Li2BiNbO6 (R3, No. 146) was studied in r²SCAN (remark: doubtful: it includes the strain energy of another functional's geometry), where its formation energy equals -2.02 eV/atom. A (10-10) film of InN (roughly 12 angstroms thick) was studied in GGA-PBEsol, where its calculated E_gap equals 0.22 eV. A neutral selenium monovacancy (VSe) in rock-salt PbSe (Fm-3m, No. 225) (supercell size: 32 atoms) was studied in GGA-PBE (remark: doubtful: the moment doesn't fit the electron count, so bands are partly filled on this k-mesh), where its calculated energy separation between the highest filled and lowest empty states equals 0.000 eV. Within GGA-PBE, NbW2Si6 (C2/m, No. 12) is found to have a volume of 14.0 Å^3/atom. A substitutional antimony impurity at the magnesium site (SbMg) (next to 6 Te) in CdMg4SeTe4 (R-3m, No. 166) (25% Sb-doped) was studied in DFT-LDA, where its mean density of states in a window of roughly ±0.4 eV centred on E_F equals 0.197 states/eV per atom. Within MACE-MPA-0+D3(BJ) (machine-learned potential), the HfGeO4 (100) surface (Cmmm, No. 65) (6.6-Å-thick slab) is found to have a surface energy of 0.83 J/m². Within revPBE, a substitutional zinc impurity at the scandium site (ZnSc) in ScPO4 (I-4, No. 82) (1 in every 4 substituted) is found to have a net magnetic moment of the simulation cell (spin only) of 1.001 μB and a highest spin moment of any atom of 0.074 μB. Rb2SnF6 (P-3m1, No. 164) was studied in RPBE (remark: doubtful: it includes the strain energy of another functional's geometry), where its formation energy equals -2.65 eV/atom. Within GGA-PBE, the neutral nitrogen self-interstitial (N_i) in β-Si3N4 (supercell size: 28 atoms) is found to have a greatest distance moved by any host atom of 0.805 Å. the FeCoB2 (100) surface (Pmn21, No. 31) (6.0-Å-thick slab) was studied in GGA-PBE, where its average distance from each atom to its closest neighbor equals 1.933 Å, its slab thickness between the outermost nuclei equals 4.413 Å and its shortest interatomic distance equals 1.775 Å. Within HSEsol, a sheet of TiSnS2Te2 (remark: doubtful: this k-mesh is coarse for a metal) is found to have a work function of 5.62 eV. the CaMg2Sb2 (0001) surface (P-3m1, No. 164) (22.7-Å-thick slab) was studied in RPBE, where its ionization potential (IP) equals 3.84 eV.